TiO$_2$(110) (rutile, clean surface), surface Ti atom (bonded to 5 O, and to O of the adsorbate; 1.2 Å below the adsorbate-free surface's top heavy atom; one of 2 alike) beside reacted acetylacetone (enol) (split into C5H7O2 (on Ti) and H (on O)), surface coverage 0.87 nm⁻² | r2SCAN ΔSCF on r2SCAN+rVV10 geometries (remark: other products may be lower; less sure, as electrons probably drifted into a level that the hole pulls down; less sure for a transition metal in a compound) | titanium 2p3/2 core-electron binding energy shift (ΔCEBE) from the same level in the substrate: 0.19 eV | core-hole screening contribution to the Ti 2p3/2 BE shift relative to the substrate signal: -0.06 eV
TiN(100) (clean surface), surface Ti atom (bonded to 5 N, and to Cl and Ti of the adsorbate; level with the adsorbate-free surface's top heavy atom) beside the adsorbed product of the step TiCl4 → TiCl3* + Cl*, surface coverage 0.86 nm⁻² | r2SCAN ΔSCF on r2SCAN+rVV10 geometries (remark: its lab check passed, but had no case like this; not fully relaxed in its magnetic state; the product may have lower forms) | titanium 2p3/2 core-electron binding energy shift (ΔCEBE) from the same level in the substrate: -0.10 eV | initial-state part of BE(Ti 2p3/2) − BE(substrate Ti 2p3/2): -0.10 eV | core-hole screening contribution to the Ti 2p3/2 BE shift relative to the substrate signal: 0.00 eV